{"formula": "CsCl-type TlI", "sg": "Pm-3m", "xc": "vdW-DF3-opt2", "νTO(Γ) [cm-1]": 35.3, "experiment": "zone-centre TO phonon = 52 cm⁻¹ (CsCl type)"}